HCl on α-cristobalite SiO2 (101) with 4.9 CH3 groups bonded to Si per square nanometre, molecular adsorbate, areal density 0.61 nm⁻² by RPA+rSE@PBEsol//r²SCAN+rVV10 (remark: not checked against measurements) => adsorption energy (negative if bound) -0.29 eV
adsorbed WF6 on a fluorinated monoclinic HfO2 (-111) surface carrying 18.3 F atoms per nm², molecular adsorbate, areal density 0.76 nm⁻² by ωB97M-V//r²SCAN+rVV10 (remark: not checked against measurements; the surface is metastable, as it has a lower form; a bond of the surface opens) => adsorption energy (negative if bound) -0.49 eV
SiMe3F adsorbed on fluorinated α-Al2O3(0001), with 15.3 bridging F per nm², coverage 0.73 per nm², intact by ωB97M-V//r²SCAN+rVV10 (remark: not checked against measurements) => adsorption energy (negative if bound) -0.35 eV
Mo(CO)6* on Mo(110) by r²SCAN+rVV10//rev-vdW-DF2 (remark: the same calculation in rev-vdW-DF2 missed its lab check) => adsorption energy (negative if bound) -5.26 eV, formation energy (against Mo(s), CH4(g), H2O(g) and H2(g)) 7.90 eV
SiH3Cl on clean TiN(100), molecular adsorbate, areal density 0.86 nm⁻² by RPBE (remark: the same calculation in r2SCAN+rVV10 missed its lab check; the program warned about an electronic state; at best metastable, as a reacted form is lower in r2SCAN+rVV10) => adsorption energy (negative if bound) -0.03 eV
Si(100)-(2×1) with one NH2 and one H on each dimer (NH2 all on the same side of the row) and adsorbed SiH2Cl2, molecular adsorbate, areal density 0.85 nm⁻² by ωB97M-V//r²SCAN+rVV10 (remark: not checked against measurements; at best metastable, as a reacted form is lower in r2SCAN+rVV10) => adsorption energy (negative if bound) -0.55 eV
CH2CO on Ir(111) with 7.8 preadsorbed CO per nm², surface cell area 1.03 nm² by RPBE//rev-vdW-DF2 (remark: the same calculation in rev-vdW-DF2 missed its lab check on clean surfaces; the layer rearranges into a higher form than its reference, and a lower one may exist) => adsorption energy (negative if bound) 0.20 eV, change in adsorption energy from the clean surface (positive if weaker) 1.07 eV
trimethylsilyl chloride adsorbed on the bare (10-10) surface of GaN, molecular adsorbate, areal density 1.01 nm⁻² by r²SCAN+rVV10 (remark: not checked against measurements; at best metastable, as a reacted form is lower in r2SCAN+rVV10) => adsorption energy (negative if bound) -0.91 eV